Zn$_{5}$In$_{2}$S$_{8}$ in P2, No. 3, temperature: 300; r2SCAN; lattice thermal conductivity along c at 300 K by the Boltzmann equation in r2SCAN: 9.17 W/(m K)
Ti$_{4}$GaSn in P$\bar{6}$m2, No. 187; PBEsol; density: 6.30 g/cm³; energy above competing phases: 34 meV/atom; states at Fermi level: 1.11 per eV per atom